DFT results

One impact of a neutral 8 eV He atom on uncovered W(100) substrate (normal incidence, impact parameters 0.81 Å to top-layer W and 1.67 Å to W at depth 1.5 Å, slab at 0 K, depth measured from the topmost host atom, positive inward) was studied in r2SCAN molecular dynamics (remark: one trajectory, not a mean), where its kinetic energy of the slab (at 0.7 fs) equals 0.00 eV, its kinetic energy of the slab (at 4 fs) equals 0.00 eV, its kinetic energy of the slab (at 7.3 fs) equals 0.00 eV, its kinetic energy of the slab (at 10.7 fs) equals 0.00 eV, its kinetic energy of the slab (at 14.6 fs) equals 0.09 eV and its kinetic energy of the slab (at 15.3 fs) equals 0.14 eV.
Within r2SCAN molecular dynamics, one impact of a neutral 6.8 eV Xe atom on uncovered Pt(111) substrate (target at 0 K, bombarded at 45° to the normal, line of incidence 1.30 and 0.93 Å from two Pt atoms in the top surface plane, depth zero at the highest host atom, negative on the vacuum side) (remark: one trajectory, not a mean) is found to have a kinetic energy of the slab (at 403.5 fs) of 1.43 eV.
Within r2SCAN molecular dynamics, one impact of a neutral 35 eV Ar atom on Si(100)-(2×1), with one F on each dimer atom (incident along the normal, aimed at a point 0.1 Å from the highest Si atom, on a line that passes 0.59 Å from F 1.5 Å above the top and 0.10 Å from Si at the top, slab at 0 K, depths below the host's highest atom, negative above it) (remark: one trajectory, not a mean) is found to have a kinetic energy of the slab (at 33.1 fs) of 21.98 eV, a kinetic energy of the slab (at 45.2 fs) of 22.77 eV, a kinetic energy of the slab (at 70.8 fs) of 13.64 eV, a kinetic energy of the slab (at 111.2 fs) of 11.91 eV, a kinetic energy of the slab (at 186.1 fs) of 9.28 eV and a kinetic energy of the slab (at 216.1 fs) of 10.85 eV.